Computed values

[rev-vdW-DF2//r2SCAN+rVV10] a-SiO2 with free OH at 1.4 per nm², reaction Si* + 2 BBr3(g) → [2 B in Si's place, with 2 Br adsorbed]* + SiBr4(g) at a top Si atom (originally bonded to 4 O), periodic surface cell, 1.45 nm² in area (remark: not checked against measurements; a state may be metastable; another Si also takes a fifth neighbour, which the equation doesn't show; one patch of a glass that a learned potential made; the site is in a strained three-membered ring; the surface is metastable, as it has a lower form): reaction energy of the conversion = -3.19 eV